Simulation summary

When a surface Al atom (bonded to 3 O, and to Cl of the adsorbate; 0.2 Å above the adsorbate-free surface's top heavy atom; one of 2 alike) beside intact adsorbed Si2Cl6 on clean (0001) face of Al2O3 in the alpha phase (coverage 0.73 per nm²) is calculated with r2SCAN ΔSCF on r2SCAN+rVV10 geometries (remark: its lab check passed, but had no case like this; at best metastable, as a reacted form is lower), the Al 2p3/2 binding energy shift relative to the substrate peak is 0.14 eV, the initial-state term of ΔEB(Al 2p3/2) relative to the substrate line is -0.13 eV and the final-state component of the Al 2p3/2 CLS (referenced to the substrate line) is 0.27 eV.